| Crystal | Symmetry | Case | Theory | Result |
|---|---|---|---|---|
| Mg₄O₅V | R3̄m | temperature: 300 | Boltzmann equation in PET-OMat, on a structure that the potential relaxed and DFT didn't | mean frequency-normalised phonon linewidth at 300 K from MLIP-based Boltzmann transport 0.96 %; coherence fraction κ_C/κ_L at 300 K (MLIP, BTE) 3.38 %; 4-phonon scattering normalised by total scattering for heat-transporting modes at 300 K (phonon Boltzmann equation, MLFF) 11.6 %; phonon mean-free-path at a normalised accumulated thermal conductivity of 0.5 at 300 K (Peierls–Boltzmann equation, ML interatomic potential) 15.8 nm |
| Ba₂F₁₀Hf₂O₂ | C2/m | - | r²SCAN+rVV10 | shear modulus μ 29 GPa; tensile modulus 75 GPa |
| Bi₂Cs₃O₁₂V₃ | R3c | - | DFT (r2SCAN) | magnetic moment 0.00 μB/atom |
| Mg2CoB6 | Pmma | - | DFT-PBEsol | formation energy per atom -0.20 eV atom⁻¹ |
| V2CoNi | P4/mmm | - | DFT-PBEsol | density 8.05 g/cm3; DOS at E_F 1.01 per eV per atom |
| O₆TaTiV | P4₂nm | - | hybrid DFT (HSE06) | calculated energy gap 2.51 eV |
| Sr4Ga8Ge15 | I-42m | (301) surface | r²SCAN+rVV10 | γ_surf 1.04 J/m² |
| Ga₂KTe₃Tl | C2/m | (001) facet | r²SCAN+rVV10 | ionisation energy 3.47 eV |